- GaAlZn4Sr2Ge2 (Amm2): vdW-DF-C09 average volume per atom 20 Å^3/atom
- Heusler NbRu2Ga (Fm-3m): r2SCAN average volume per atom 15 Å^3/atom
- Ni2Co4ScLaC2 (I4/mmm): r2SCAN+rVV10 average volume per atom 12 Å^3/atom
- Ga2MgGeN4 (I-42m): BEEF-vdW average volume per atom 12 Å^3/atom